{"formula": "Zr4S5Te3", "sg": "#6", "case": "using the Pt4S5Te3 cell parameters", "xc": "MS-PBEl", "remark": "doubtful: a control may not isolate what it is meant to, or may not be quite as described", "density of states within about 0.4 eV of the Fermi level [states/eV per atom]": 0.220}
{"formula": "LaAlBi2", "sg": "P6/mmm", "xc": "MACE-MPA-0 (machine-learned potential)", "remark": "without LO-TO splitting", "highest zone-center phonon frequency [cm-1]": 357}
{"formula": "CaTl2Se2O8", "sg": "#166", "xc": "DFT-PBEsol", "formation energy [eV/atom]": -1.24}
{"formula": "CaMg2CrSe4", "sg": "Fmmm", "xc": "DFT-r2SCAN", "remark": "not the ground state", "largest spin moment on one atom [μB]": 3.725}
{"formula": "Pb3HgS4", "sg": "P4/mmm", "xc": "LDA (VWN)", "calculated band gap [eV]": 0.00}
{"formula": "Sr2PtNiO6", "sg": "#148", "xc": "PBEsol+DMFT", "largest lasting moment of a d shell in the paramagnet [μB]": 0.276, "largest instantaneous moment of a d shell [μB]": 1.292}
{"formula": "ZnHg2SSe2", "sg": "Cmc21", "xc": "mBEEF", "volume [Å³/atom]": 26.0}
{"formula": "CH7N7O4", "sg": "#7", "case": "pressurized to 4 GPa", "xc": "HSE06+D3(BJ)", "remark": "doubtful", "hole mass (harmonic mean over directions) [m_e]": 4.668}